1. tetragonal strontium titanate (I4/mcm, No. 140), titanium-site technetium, charge +1, spin 1, about C1 symmetry, nucleus: Tc with 6 O at 1.89 to 2.01 Å, part of the defect and with the most spin: PBEsol on HSE06 geometries (remark: transition-metal guests' couplings missed their lab check; some of the distortion may be the host's own; the orbital term is left out, and may be large) isotropic hyperfine coupling constant a_iso of ⁹⁹Tc -203 MHz, technetium-99 anisotropic hyperfine coupling b (A∥ = a + 2b) 55.4 MHz
2. α-quartz silica, silicon-site technetium, charge 0, spin 1/2, about C2 symmetry, nucleus: Tc with 4 O at 1.85 to 1.86 Å, part of the defect and with the most spin: HSE06 (remark: transition-metal guests' couplings missed their lab check; the ground state is unsure; the orbital term is left out, and may be large) isotropic hyperfine coupling constant a_iso of ⁹⁹Tc -467 MHz, technetium-99 anisotropic hyperfine coupling b (A∥ = a + 2b) -133 MHz